NaInSTe in Cc | DFT-PBEsol | shear modulus (Hill average) 6.41 GPa | Young's modulus (Hill average) 17.56 GPa | Poisson's ratio (Hill average) 0.371 | longitudinal speed of sound in a polycrystal 2.804 km/s | transverse speed of sound in a polycrystal 1.272 km/s
FeZn₂H₆ in No. 225 | DFT-PBEsol | shear modulus (Hill average) 34.46 GPa | Young's modulus (Hill average) 93.55 GPa | elastic constant C11 159.3 GPa | elastic constant C12 84.18 GPa | elastic constant C44 32.54 GPa
SnBa₂S₄ in No. 40 | MACE-MPA-0 (machine-learned potential) | shear modulus (Hill average) 12.20 GPa | Young's modulus (Hill average) 31.80 GPa | highest zone-centre vibration of the computed cell 328.1 cm⁻¹ | Poisson's ratio (Hill average) 0.303 | longitudinal speed of sound in a polycrystal 3.313 km/s | transverse speed of sound in a polycrystal 1.762 km/s
pyrite-type RuS₂, external pressure of 9 GPa | DFT (r2SCAN) | shear modulus (Hill average) 144.6 GPa | Young's modulus (Hill average) 357.4 GPa | elastic constant C11 502.4 GPa | elastic constant C12 87.54 GPa | elastic constant C44 113.2 GPa